Pd2AgSb2 (C2/m) was studied in DFT-r2SCAN, where its real permittivity ε′ at 633 nm equals -12 and its absorptive part ε2 of the complex permittivity for 633 nm light equals 16.